DFT results

We ran DFT-r2SCAN on indium oxide (In2O3) (space group C2/m) (uniaxial strain ε = +1.5% along [100]) and found that its softest optical mode frequency at q = 0 (negative if unstable) is 69.97 cm-1.
We ran r2SCAN+D3(BJ) on InGaY2N4 (space group R3m) (uniaxial strain ε = +2.4% along [11-20]) and found that its computed band gap is 1.03 eV.
We ran DFT-HSE06 on Al4NP3 (space group Amm2) (+1.5% biaxial strain in the (001) plane) and found that its computed band gap is 0.31 eV.
We ran DFT-r2SCAN on hcp gold (uniaxial strain ε = -1% along [11-20]) (remark: doubtful: the k-mesh, or the interpolation on it, may be too coarse) and found that its energy difference ΔE with respect to the unstrained lattice is 0.892 meV per atom and its applied uniaxial stress (σ > 0 for tension) is -1.621 GPa.
We ran DFT-HSE06 on GaAl2PAs2 (space group Imm2) (remark: doubtful: it includes the strain energy of another functional's geometry) and found that its formation energy is -0.60 eV/atom.
When TiPd5Sb (space group P4/mmm) is calculated with DFT-HSE06, the near-Fermi-level density of states (DOS, window half-width ≈ 0.2 eV) is 0.261 states/eV per atom.
We ran r2SCAN+D3(BJ) on Cd3SnSe4 (space group I-42m) (uniaxial strain ε = -2% along [100]) and found that its computed lowest direct bandgap is 1.787 eV.
We ran DFT-PBEsol on Ba2CrSbO6 (space group Fm-3m) (ε_biax = -0.75% in the (111) plane) and found that its average volume per atom is 12.8 Å3/atom.
When Eu2Mg2SiGe (space group Pmc21) is calculated with MACE-MPA-0 (machine-learned potential), the bulk elastic modulus is 45 GPa.
We ran PET-OMat-S (machine-learned potential) on WRu2Zn (space group Fm-3m) (at a pressure of 2.5 GPa) (remark: without LO-TO splitting) and found that its highest-frequency Γ mode without LO–TO splitting is 240 cm-1.
When TiNbNi2Zn2 (space group P-3m1) (uniaxial strain ε = -1% along [1-100]) is calculated with DFT-r2SCAN, the near-Fermi-level density of states (DOS, window half-width ≈ 0.2 eV) is 0.421 states/eV per atom, the energy difference ΔE with respect to the unstrained lattice is 1.041 meV per atom and the applied uniaxial stress (σ > 0 for tension) is -2.452 GPa.
We ran DFT (LDA) on Y2Sc2Si2N (space group I4/mmm) and found that its near-Fermi-level density of states (DOS, window half-width ≈ 0.2 eV) is 0.765 states/eV per atom.
We ran optB86b-vdW on Ca2SnS3 (space group Immm) (remark: doubtful: the cell's symmetry or starting geometry may have kept it from a lower structure) and found that its hole conductivity effective mass (directional harmonic mean) is 0.309 m0.
When InGa2Al3P6 (space group P3m1) is calculated with DFT-HSE06, the CBM effective mass is 0.31 m0.
When Sc2AlN3 (space group Cmcm) is calculated with DFT-r2SCAN, the computed lowest direct bandgap is 1.023 eV.
We ran SCAN+rVV10 on germanium carbide (GeC) (space group R-3m) (ε_biax = -1.5% in the (0001) plane) and found that its computed band gap is 0.51 eV.
We ran GW (G₀W₀@r2SCAN) on ZrPt2Se5Te (space group Cm) and found that its computed lowest direct bandgap is 1.158 eV.
We ran DFT-PBEsol on argutite (germanium dioxide) (uniaxial strain ε = +2.4% along [110]) and found that its energy difference ΔE with respect to the unstrained lattice is 6.267 meV per atom and its applied uniaxial stress (σ > 0 for tension) is 8.921 GPa.
When Ti4NiPd (space group P4/mmm) is calculated with DFT-r2SCAN, the average volume per atom is 15.2 Å3/atom.
When Be4SO7 (space group F-43m) is calculated with DFT-PBEsol, the CBM effective mass is 0.34 m0.
We ran BEEF-vdW on PdSbSe (space group Pmn21) and found that its near-Fermi-level density of states (DOS, window half-width ≈ 0.2 eV) is 0.508 states/eV per atom.
We ran DFT-PBEsol on Ti4Zr (space group I4/m) (remark: without LO-TO splitting) and found that its highest-frequency Γ mode without LO–TO splitting is 229 cm-1.
We ran DFT-r2SCAN on Ag2HgSnSSe3 (space group Cm) and found that its softest optical mode frequency at q = 0 (negative if unstable) is 19.56 cm-1.
When EuAg2Zn2 (space group I4/mmm) (in the CaAg2Zn2 lattice) is calculated with DFT-PBEsol, the average distance from each atom to its closest neighbor is 2.662 angstrom and the mean distance between the europium site and the 16 closest atoms is 3.339 angstrom.